First-principles data

We ran SOGGA on ordered Sc4PTe0.5Se0.5S2 (space group C2/m) (remark: doubtful: it includes the strain energy of another functional's geometry) and found that its excess enthalpy over a mechanical mixture of Imma Sc4PSeS2 and Imma Sc4PTeS2 is -14.27 meV/atom.